Simulation summary

| Crystal | System | Theory | Remark | ΔG⦵ at 25 °C [kJ mol⁻¹] |
|---|---|---|---|---|
| aqueous conversion of [Hf(C2H4NO2)(OH)2(H2O)3]⁺ (pentagonal bipyramidal, singlet, ligand bound by 1 amine N and 1 carboxyl O) to [Hf(C2H5NO2)(OH)3(H2O)]⁺ (octahedral, singlet, ligand bound by 2 carboxyl O, protonated at amine N) | balanced by liquid water; ligand, in any protonation state: glycinate | ωB97M-V/SMD//B3LYP-D4 with no outer waters | not checked against measurements | 5.8 |
| aqueous conversion of [PbBr(H2O)4]⁺ (roughly square pyramidal, singlet) to [PbBr(H2O)2]⁺ (trigonal pyramidal, singlet) | reaction balanced with liquid water | ωB97M-V/SMD//B3LYP-D4 with no outer waters | not checked against measurements | -6.2 |
| aqueous conversion of [Cr(C6H4O2)(OH)(H2O)3] (octahedral, quartet, ligand bound by 2 phenolic O) to [Cr(C6H5O2)(OH)2(H2O)3] (octahedral, quartet, ligand bound by 1 phenolic O, protonated at phenolic O) | balanced by liquid water; ligand, in any protonation state: catecholate | LC-ωPBE-D3(BJ)/SMD//B3LYP-D4 with no outer waters | not checked against measurements | 29.8 |
| the aqueous conversion of [Ce(C2H5O7P2)(H2O)6] (dodecahedral, doublet, ligand bound by 2 phosphoryl O, protonated at alcohol O and phosphoryl O) to [Ce(C2H5O7P2)(H2O)5] (capped trigonal prismatic, doublet, ligand bound by 2 phosphoryl O, protonated at alcohol O and phosphoryl O) | balanced by liquid water; ligand, in any protonation state: 1-hydroxyethane-1,1-diphosphonate | r2SCAN-D4/SMD//B3LYP-D4 with no outer waters | not checked against measurements; Ce's f orbital was held fixed, which can move it by several kJ/mol | 5.5 |
| aqueous conversion of [Pb(H3SiO4)(OH)(H2O)2] (seesaw, singlet, ligand bound by 1 O, protonated at O ×3) to [Pb(H2SiO4)(H2O)] (trigonal pyramidal, singlet, ligand bound by 2 O, protonated at O ×2) | balanced by liquid water; ligand, in any protonation state: silicate | r2SCAN-D4/SMD//B3LYP-D4 with no outer waters | not checked against measurements | 20.6 |
| the aqueous conversion of [NbO(H3SiO4)2(OH)(H2O)2] (distorted octahedral, singlet, ligand bound by 2 O, protonated at O ×6) to [NbO(H3SiO4)2(OH)(H2O)] (octahedral, singlet, ligand bound by 2 O and 1 OH, protonated at O ×5 and coordinated O) | balanced by liquid water; ligand, in any protonation state: silicate | r2SCAN-D4/SMD//B3LYP-D4 with no outer waters | not checked against measurements | 18.5 |
| the aqueous conversion of [Ga(C5H8NO2)(H2O)4]²⁺ (octahedral, singlet, ligand bound by 1 amine N and 1 carboxyl O) to [Ga(C5H9NO2)(OH)(H2O)4]²⁺ (octahedral, singlet, ligand bound by 1 carboxyl O, protonated at amine N) | balanced by liquid water; ligand, in any protonation state: L-prolinate | r2SCAN-D4/SMD//B3LYP-D4 with no outer waters | not checked against measurements | -4.2 |
| aqueous conversion of [Mn(C2H4NO2)2(H2O)2] (distorted octahedral, sextet, ligand bound by 2 amine N and 2 carboxyl O) to [Mn(C2H4NO2)2(H2O)3] (octahedral, sextet, ligand bound by 1 amine N and 2 carboxyl O) | balanced by liquid water; ligand, in any protonation state: glycinate | LC-ωPBE-D3(BJ)/SMD//B3LYP-D4 with no outer waters | not checked against measurements | 24.4 |
| aqueous conversion of [Ba(NH3)(H2O)8]²⁺ (capped square antiprismatic, singlet) to [Ba(NH3)(H2O)7]²⁺ (dodecahedral, singlet) | reaction balanced with liquid water | r2SCAN-D4/SMD//B3LYP-D4 with no outer waters | not checked against measurements | -4.0 |
| the aqueous conversion of [Pb(C2H7NO)2(H2O)]²⁺ (roughly square pyramidal, singlet, ligand bound by 2 alcohol OH and 2 amine N, protonated at coordinated alcohol O ×2) to [Pb(C2H7NO)2]²⁺ (seesaw, singlet, ligand bound by 2 alcohol OH and 2 amine N, protonated at coordinated alcohol O ×2) | balanced by liquid water; ligand, in any protonation state: ethanolamine | r2SCAN-D4/SMD//B3LYP-D4 with no outer waters | not checked against measurements | -2.4 |
| aqueous conversion of [Ce(H3SiO4)2(H2O)6]⁺ (square antiprismatic, doublet, ligand bound by 2 O, protonated at O ×6) to [Ce(H3SiO4)2(H2O)4]⁺ (octahedral, doublet, ligand bound by 2 O, protonated at O ×6) | balanced by liquid water; ligand, in any protonation state: silicate | r2SCAN-D4/SMD//B3LYP-D4 with no outer waters | not checked against measurements; Ce's f orbital was held fixed, which can move it by several kJ/mol | 13.7 |
| the aqueous conversion of [Cu(C10H13N2O8)(H2O)]²⁻ (distorted tetrahedral, singlet, ligand bound by 1 amine N and 2 carboxyl O, protonated at amine N) to [Cu(C10H13N2O8)]²⁻ (tetrahedral, singlet, ligand bound by 1 amine N and 3 carboxyl O, protonated at amine N) | balanced by liquid water; ligand, in any protonation state: ethylenediaminetetraacetate | PBE0-D3(BJ)/SMD//B3LYP-D4 with no outer waters | not checked against measurements | -1.5 |